Within LDA, Ta4AsP3 [C2] (remark: doubtful: it includes the strain energy of another functional's geometry) is found to have an energy of mixing from TaAs and TaP in the I41md structure of 10.61 meV/atom.